Formula  System  Method  Remark  Co 2p3/2 relative binding energy (substrate line set to zero) [eV]
bare Co(0001)  surface Co atom (bonded to 9 Co, and to Si and Cl of the adsorbate; 0.1 Å above the adsorbate-free surface's top heavy atom) beside reacted SiHCl3 (split into Cl2Si (on Co), H (on Co) and Cl (on Co)), coverage 1.19 per nm²  PBEsol ΔSCF on r²SCAN+rVV10 geometries  its lab check passed, but had no case like this; other products may be lower; about the mean of a spin-split line  -0.17